compound & space group & case & theory & remark & result \\
\hline
Pt2Mo-type VNi2 & Immm & +1% uniaxial strain along [001] & r²SCAN & - & longest distance from Ni to its first shell of neighbours 2.553 Å; mean transverse strain -0.288 % \\
Ni$_{5}$Al$_{3}$ & No. 65 & -1% biaxial strain parallel to (100) & r²SCAN & - & longest distance from Ni to its first shell of neighbours 3.001 Å; strain normal to the (100) plane 1.328 % \\
NiWO4 & P2/c & -0.75% biaxial strain in the (010) plane & HSE06 & not the ground state & longest distance from Ni to its first shell of neighbours 2.101 Å; strain normal to the (010) plane 0.718 % \\
CoNi$_{3}$Cu$_{2}$Sn$_{2}$ & No. 69 & P = 1.5 GPa & r²SCAN & - & longest distance from Ni to its first shell of neighbours 2.688 Å; change in volume -0.845 % \\